Computed values

potassium bismuth hafnium sulfide (KBiHfS4) in Cm by r2SCAN+rVV10 => computed minimum direct energy gap 1.60 eV
BaYCuCoO5 in P4mm by r²SCAN => computed minimum direct energy gap 0.54 eV
EuHBr in P4/nmm by r²SCAN => computed minimum direct energy gap 0.70 eV
αII-oxovanadium(V) phosphate by HSE06 => computed minimum direct energy gap 3.37 eV
AgBSe2 in I-42d by HSE06 => computed minimum direct energy gap 2.62 eV
Tl2AgSbTe4 in I-42m by HSE06 => computed minimum direct energy gap 0.32 eV
tetragonal zirconium(IV) oxide by r2SCANh => computed minimum direct energy gap 5.62 eV, ρ 6.09 g cm⁻³, energy relative to competing phases 26 meV per atom; vs experiment: density 6.1 g/cm³ (tetragonal, theoretical density); ZrO2 (tetragonal, P42/nmc): smallest direct gap 5.87 eV (film, nanostructure, 5 nm layers in Al2O3 nanolaminate, Al2O3 absorption subtracted, optical transmission and reflection)
sodium manganese chromium bromide (NaMnCrBr6) in F-43m by r2SCAN+U => computed minimum direct energy gap 0.54 eV